HISS gives the (110) surface of In2AlAs3 in C2221, #20 (film thickness 5.6 Å) (remark: doubtful: the cells may differ in a second way, such as a distortion that only some of them made, so their differences needn't come from the stated change) a computed smallest direct gap of 1.275 eV.
r2SCAN+D4 predicts that the (100) surface of CuZn2Al in I4/mmm (7.5 Å film) has a surface energy of 1.43 J/m2.
r2SCAN predicts that CrPt2Al in P4/mmm, #123 has a lattice constant a of 4.022 Å and a lattice constant c of 3.602 Å.
r2SCAN+rVV10 predicts that Ni3Cu5In4 in P-3m1, #164 has a volume of 14.0 Å³/atom.
HSE06 gives Pb4Cd2Sn2AsTe7 in Cm, #8 (mid pair) (remark: doubtful: it includes the strain energy of another functional's geometry) an interaction energy of the pair (negative for attraction) of -0.002 eV.
HSE03 predicts that LiCu3AgZn4 in Imm2, #44 has a computed band gap of 0.00 eV.
r2SCAN+rVV10 predicts that the Bi_Mn defect in Ge2MnTe4 in R-3m, #166 (1/4 substitution) has a lattice constant a of 4.043 Å, a lattice constant c of 41.50 Å, a mean distance from the doped site to its 6 nearest neighbours of 3.020 Å and a change in volume per atom of 2.917 %.
PBEsol predicts that the (110) surface of Sc2RhZn in P4/mmm, #123 (film thickness 4.6 Å) has a computed band gap of 0.00 eV.
PBEsol gives the Ru_Rh defect in A15 Cr3Rh (1/8 substitution) a density of states within about 0.4 eV of the Fermi level of 1.398 states/eV per atom.
r2SCAN gives TaRuPd2 in P4/mmm, #123 a density of states within about 0.4 eV of the Fermi level of 0.631 states/eV per atom.
r2SCAN+SOC gives the (100) surface of Pd8Al2Sb in C2/m (13.2 Å film) a density of states within about 0.2 eV of the Fermi level of 0.375 states/eV per atom.
PBEsol predicts that the V_Cd^{0} defect (site 2 of 3) in Cd3Hg2Te5 in Cm, #8 (cell size N_atoms = 30) has a computed widest gap near the Fermi level of 0.227 eV and a computed gap between filled and empty levels of 0.000 eV.